A neutral titanium-on-iridium antisite in Zr3Ti2Ir3 in P63/mcm, no. 193 (supercell of 32 atoms) was studied in DFT (r2SCAN), where its density of states within about 0.4 eV of the Fermi level equals 0.990 states/eV per atom.